Computed values

HSE06 run on MgMnVP₂O₈F₂ (P1̄, triclinic) finished: computed Eg = 1.52 eV
HSE06 run on EuLi₂GeO₄ (I4̄2m, tetragonal) finished: computed Eg = 2.04 eV
HSE06 run on Co6OF11 (P1) finished: computed Eg = 2.75 eV
r2SCAN run on AuCuTiZr (P4mm, tetragonal) finished: computed Eg = 0.00 eV
GW (G₀W₀@HSE06) run on MnCoS₂ (P4̄m2, tetragonal) finished: computed Eg = 1.58 eV
r2SCAN run on Ga₆Ni₅Co (Immm, orthorhombic) finished: computed Eg = 0.00 eV
HSE06 run on BiCaBaBr (R3̄m, rhombohedral) finished: computed Eg = 2.46 eV
HSE06 run on K3Na2InBr6 (C2/m) finished: computed Eg = 3.81 eV
HSE06 run on Ag₄BaF₁₂ (Im3̄m, cubic) finished: computed Eg = 0.00 eV
r²SCAN+rVV10 run on YbAgSe2 (P212121) finished: computed Eg = 0.00 eV
HSE06 run on C2H9NO6P2 (P-1) finished: computed Eg = 7.53 eV
HSE06 run on La2MgMoO6 (P21/c) finished: computed Eg = 1.86 eV
HSE06 run on GeN₂I₂ (C2/m, monoclinic) finished: computed Eg = 2.81 eV
HSE06 run on NH4PO2F2 (Pnma) finished: computed Eg = 7.40 eV
r2SCAN run on Rb3Eu(BO3)2 (Pnnm) finished: computed Eg = 0.27 eV
r2SCAN run on Mn₆VTi₅ (Immm, orthorhombic) finished: computed Eg = 0.00 eV
HSE06 run on In2TiCl5 (Cm) finished: computed Eg = 2.48 eV
r2SCAN run on Sn₂Al₃CrY₃ (P6̄2m, hexagonal) finished: computed Eg = 0.00 eV
HSE06 run on Ag₈BaTe₆ (R3̄, rhombohedral) finished: computed Eg = 0.00 eV
HSE06 run on Ce₂Cl₅F₂ (Cmmm, orthorhombic) finished: computed Eg = 0.26 eV
HSE06 run on C₂H₈Cl₆CuNZr (P2₁/c, monoclinic) finished: computed Eg = 3.66 eV
GW (G₀W₀@r²SCAN) run on GaO (P4₁2₁2, tetragonal) finished: computed Eg = 5.68 eV
HSE06 run on BaTeSe₃ (Pnma, orthorhombic) finished: computed Eg = 1.89 eV
HSE06 run on BiBa₄Te₂ (I4₁/amd, tetragonal) finished: computed Eg = 0.00 eV
r2SCAN run on Zn₃Cu₂Ti₃ (Immm, orthorhombic) finished: computed Eg = 0.00 eV
HSE06 run on C₁₃H₁₂O₂S₂ (P1̄, triclinic) finished: computed Eg = 4.34 eV
r2SCAN run on Cu₉Mg₂Pr (P6₃/mmc, hexagonal) (remark: 4f levels left out) finished: computed Eg = 0.00 eV
HSE06 run on PbVO₆P (P2₁/c, monoclinic) finished: computed Eg = 3.65 eV
r2SCAN run on Li₂GeWO₆ (R3, rhombohedral) finished: computed Eg = 3.29 eV
r2SCAN run on CsCuRuF6 (C2/c) finished: computed Eg = 0.35 eV
HSE06 run on KNa3Al4Ge4O16 (P21) finished: computed Eg = 5.77 eV
r2SCAN run on InTa₃P₆O₂₄ (Pc, monoclinic) finished: computed Eg = 4.31 eV